{"compound": "second intermediate in the aqueous cleavage of the Ge-O bond of Ge(OH)3-OSi(OH)3 (a cluster model of SiGe's oxide) by acid hydrolysis with H3O⁺", "system": "3 further explicit waters, etchant at 1 mol/L, associative path; at this point: adduct", "method": "ωB97M-V/SMD//B3LYP-D4", "Ge-O Wiberg bond order (bond to the leaving group)": 0.29, "intrinsic atomic orbital charge on the central Ge [e]": 1.77, "intrinsic atomic orbital charge on the leaving O [e]": -0.82}
{"compound": "first intermediate in the aqueous cleavage of the Ge-O bond of Ge(OH)F2-OGe(OH)3 (a cluster model of GeO2) by acid hydrolysis with H3O⁺", "system": "3 further explicit waters, etchant at 1 mol/L, associative path; at this point: adduct", "method": "ωB97M-V/SMD//B3LYP-D4", "Ge-O Wiberg bond order (bond to the leaving group)": 0.73, "intrinsic atomic orbital charge on the central Ge [e]": 1.86, "intrinsic atomic orbital charge on the leaving O [e]": -0.92}
{"compound": "intermediate in the aqueous cleavage of the Ge-O bond of GeH(GeH3)2-OH (a cluster model of germanium) by HF", "system": "3 further explicit waters, etchant at 1 mol/L, associative path; at this point: adduct", "method": "ωB97M-V/SMD//B3LYP-D4", "Ge-O Wiberg bond order (bond to the leaving group)": 0.17, "intrinsic atomic orbital charge on the central Ge [e]": 0.58, "intrinsic atomic orbital charge on the leaving O [e]": -0.76, "Ge-F Wiberg bond order (new bond)": 0.47}
{"compound": "third intermediate in the aqueous cleavage of the Ge-O bond of Ge(OH)3-OGe(OH)3 (a cluster model of GeO2) by NH3", "system": "3 further explicit waters, etchant at 1 mol/L, associative path; at this point: adduct", "method": "ωB97M-V/SMD//B3LYP-D4", "Ge-O Wiberg bond order (bond to the leaving group)": 0.25, "intrinsic atomic orbital charge on the central Ge [e]": 1.67, "intrinsic atomic orbital charge on the leaving O [e]": -0.81, "Ge-N Wiberg bond order (new bond)": 0.46}
{"compound": "TS1 for Ge–O cleavage by HF in the GeO2 cluster model Ge(OH)3-OGe(OH)3 in aqueous solution", "system": "3 further explicit waters, etchant at 1 mol/L, associative path; at this point: Ge-F forms", "method": "ωB97M-V/SMD//B3LYP-D4", "Ge-O Wiberg bond order (bond to the leaving group)": 0.72, "intrinsic atomic orbital charge on the central Ge [e]": 1.76, "intrinsic atomic orbital charge on the leaving O [e]": -0.93, "Ge-F Wiberg bond order (forming bond)": 0.16}
{"compound": "aqueous Ge(OH)3-OGe(OH)3", "system": "before any attack on the bond shown by the dash", "method": "ωB97M-V/SMD//B3LYP-D4", "Ge-O Wiberg bond order (bond to the leaving group)": 0.73, "intrinsic atomic orbital charge on the central Ge [e]": 1.80, "intrinsic atomic orbital charge on the leaving O [e]": -0.94, "HOMO energy [eV]": -11.494, "LUMO energy (may be a diffuse state) [eV]": 0.254}
{"compound": "fourth intermediate in the aqueous cleavage of the Ge-O bond of Ge(OH)2F-OSiH3 (a cluster model of SiGe's oxide) by HF with H3O⁺", "system": "3 further explicit waters, etchant at 1 mol/L, its parts already together, associative path; at this point: adduct", "method": "ωB97M-V/SMD//B3LYP-D4", "Ge-O Wiberg bond order (bond to the leaving group)": 0.46, "intrinsic atomic orbital charge on the central Ge [e]": 1.80, "intrinsic atomic orbital charge on the leaving O [e]": -0.83}
{"compound": "the intermediate in the aqueous cleavage of the Ge-O bond of GeH2(GeH3)-OH (a cluster model of germanium) by HF", "system": "3 further explicit waters, etchant at 1 mol/L, associative path; at this point: adduct", "method": "ωB97M-V/SMD//B3LYP-D4", "Ge-O Wiberg bond order (bond to the leaving group)": 0.20, "intrinsic atomic orbital charge on the central Ge [e]": 0.71, "intrinsic atomic orbital charge on the leaving O [e]": -0.75, "Ge-F Wiberg bond order (new bond)": 0.46}
{"compound": "second intermediate in the aqueous cleavage of the Ge-O bond of Ge(OH)3-OSiH3 (a cluster model of SiGe's oxide) by water", "system": "3 further explicit waters, in pure water, associative path; at this point: adduct", "method": "ωB97M-V/SMD//B3LYP-D4", "Ge-O Wiberg bond order (bond to the leaving group)": 0.57, "intrinsic atomic orbital charge on the central Ge [e]": 1.72, "intrinsic atomic orbital charge on the leaving O [e]": -1.02}
{"compound": "first transition state in the aqueous cleavage of the Ge-O bond of GeH(GeH3)2-OH (a cluster model of germanium) by H2O2 (keeping its O-O bond)", "system": "3 further explicit waters, etchant at 1 mol/L, associative path; at this point: Ge-O forms and 2 H transfers", "method": "ωB97M-V/SMD//B3LYP-D4", "Ge-O Wiberg bond order (bond to the leaving group)": 0.49, "intrinsic atomic orbital charge on the central Ge [e]": 0.57, "intrinsic atomic orbital charge on the leaving O [e]": -0.90, "Ge-O Wiberg bond order (forming bond)": 0.33}
{"compound": "GeH3–OH in an aqueous environment", "system": "before any attack on the bond shown by the dash", "method": "ωB97M-V/SMD//B3LYP-D4", "Ge-O Wiberg bond order (bond to the leaving group)": 0.74, "intrinsic atomic orbital charge on the central Ge [e]": 0.84, "intrinsic atomic orbital charge on the leaving O [e]": -0.90, "HOMO energy [eV]": -10.679, "LUMO energy (may be a diffuse state) [eV]": 1.198}
{"compound": "the first intermediate in the aqueous cleavage of the Ge-O bond of Ge(OH)2F-OGe(OH)3 (a cluster model of GeO2) by H3PO4", "system": "3 further explicit waters, etchant at 1 mol/L, associative path; at this point: adduct", "method": "ωB97M-V/SMD//B3LYP-D4", "Ge-O Wiberg bond order (bond to the leaving group)": 0.70, "intrinsic atomic orbital charge on the central Ge [e]": 1.79, "intrinsic atomic orbital charge on the leaving O [e]": -0.94}
{"compound": "intermediate 2 of the GeCl(OH)2-OGeH3 + HF2⁻ reaction in water (Ge–O scission, cluster model of GeO2)", "system": "3 further explicit waters, etchant at 1 mol/L, associative path; at this point: adduct", "method": "ωB97M-V/SMD//B3LYP-D4", "Ge-O Wiberg bond order (bond to the leaving group)": 0.42, "intrinsic atomic orbital charge on the central Ge [e]": 1.61, "intrinsic atomic orbital charge on the leaving O [e]": -0.81, "Ge-F Wiberg bond order (new bond)": 0.51}
{"compound": "transition state of the first step in aqueous-phase Ge-O cleavage of the GeO2 model compound Ge(OH)F2-OGe(OH)3 by H2O", "system": "3 further explicit waters, in pure water, associative path; at this point: Ge-O forms", "method": "ωB97M-V/SMD//B3LYP-D4", "Ge-O Wiberg bond order (bond to the leaving group)": 0.81, "intrinsic atomic orbital charge on the central Ge [e]": 1.90, "intrinsic atomic orbital charge on the leaving O [e]": -0.93, "Ge-O Wiberg bond order (forming bond)": 0.05}
{"compound": "second intermediate in the aqueous cleavage of the Ge-O bond of Ge(OH)3-OSiH3 (a cluster model of SiGe's oxide) by H3PO4", "system": "3 further explicit waters, etchant at 1 mol/L, associative path; at this point: adduct", "method": "ωB97M-V/SMD//B3LYP-D4", "Ge-O Wiberg bond order (bond to the leaving group)": 0.37, "intrinsic atomic orbital charge on the central Ge [e]": 1.74, "intrinsic atomic orbital charge on the leaving O [e]": -0.84}
{"compound": "intermediate 2 of the Ge(OH)3-OGeH3 + HF2⁻ reaction in water (Ge–O scission, cluster model of GeO2)", "system": "3 further explicit waters, etchant at 1 mol/L, associative path; at this point: adduct", "method": "ωB97M-V/SMD//B3LYP-D4", "Ge-O Wiberg bond order (bond to the leaving group)": 0.39, "intrinsic atomic orbital charge on the central Ge [e]": 1.76, "intrinsic atomic orbital charge on the leaving O [e]": -0.79, "Ge-F Wiberg bond order (new bond)": 0.50}
{"compound": "intermediate in the aqueous cleavage of the Ge-O bond of GeH2(GeH3)-OH (a cluster model of germanium) by H2O2 (keeping its O-O bond)", "system": "3 further explicit waters, etchant at 1 mol/L, associative path; at this point: adduct", "method": "ωB97M-V/SMD//B3LYP-D4", "Ge-O Wiberg bond order (bond to the leaving group)": 0.48, "intrinsic atomic orbital charge on the central Ge [e]": 0.68, "intrinsic atomic orbital charge on the leaving O [e]": -0.90}
{"compound": "fourth transition state in the aqueous cleavage of the Ge-O bond of GeF3-OGe(OH)3 (a cluster model of GeO2) by HF", "system": "3 further explicit waters, etchant at 1 mol/L, associative path; at this point: H transfer", "method": "ωB97M-V/SMD//B3LYP-D4", "Ge-O Wiberg bond order (bond to the leaving group)": 0.36, "intrinsic atomic orbital charge on the central Ge [e]": 1.87, "intrinsic atomic orbital charge on the leaving O [e]": -0.77}
{"compound": "intermediate in the aqueous cleavage of the Ge-O bond of Ge(OH)3-OGe(OH)3 (a cluster model of GeO2) by HO2⁻ (keeping its O-O bond)", "system": "3 further explicit waters, etchant at 1 mol/L, associative path; at this point: adduct", "method": "ωB97M-V/SMD//B3LYP-D4", "Ge-O Wiberg bond order (bond to the leaving group)": 0.56, "intrinsic atomic orbital charge on the central Ge [e]": 1.71, "intrinsic atomic orbital charge on the leaving O [e]": -0.95}
{"compound": "the third intermediate in the aqueous cleavage of the Ge-O bond of GeF3-OSiH3 (a cluster model of SiGe's oxide) by HF with H3O⁺", "system": "3 further explicit waters, etchant at 1 mol/L, its parts already together, associative path; at this point: adduct", "method": "ωB97M-V/SMD//B3LYP-D4", "Ge-O Wiberg bond order (bond to the leaving group)": 0.41, "intrinsic atomic orbital charge on the central Ge [e]": 1.88, "intrinsic atomic orbital charge on the leaving O [e]": -0.81}
{"compound": "second intermediate in the aqueous cleavage of the Ge-O bond of GeCl2(OH)-OGeH3 (a cluster model of GeO2) by water", "system": "3 further explicit waters, in pure water, associative path; at this point: adduct", "method": "ωB97M-V/SMD//B3LYP-D4", "Ge-O Wiberg bond order (bond to the leaving group)": 0.70, "intrinsic atomic orbital charge on the central Ge [e]": 1.50, "intrinsic atomic orbital charge on the leaving O [e]": -0.90}
{"compound": "first intermediate in the aqueous cleavage of the Ge-O bond of GeCl2(OH)-OGeH3 (a cluster model of GeO2) by water", "system": "3 further explicit waters, in pure water, associative path; at this point: adduct", "method": "ωB97M-V/SMD//B3LYP-D4", "Ge-O Wiberg bond order (bond to the leaving group)": 0.74, "intrinsic atomic orbital charge on the central Ge [e]": 1.44, "intrinsic atomic orbital charge on the leaving O [e]": -0.91}
{"compound": "second transition state in the aqueous cleavage of the Ge-O bond of Ge(OH)2F-OSiH3 (a cluster model of SiGe's oxide) by water", "system": "3 further explicit waters, in pure water, associative path; at this point: H transfer", "method": "ωB97M-V/SMD//B3LYP-D4", "Ge-O Wiberg bond order (bond to the leaving group)": 0.70, "intrinsic atomic orbital charge on the central Ge [e]": 1.78, "intrinsic atomic orbital charge on the leaving O [e]": -0.99}
{"compound": "third intermediate in the aqueous cleavage of the Ge-O bond of GeF3-OGe(OH)3 (a cluster model of GeO2) by HCl", "system": "3 further explicit waters, etchant at 1 mol/L, its parts already together, associative path; at this point: adduct", "method": "ωB97M-V/SMD//B3LYP-D4", "Ge-O Wiberg bond order (bond to the leaving group)": 0.42, "intrinsic atomic orbital charge on the central Ge [e]": 1.69, "intrinsic atomic orbital charge on the leaving O [e]": -0.79, "Ge-Cl Wiberg bond order (new bond)": 0.74}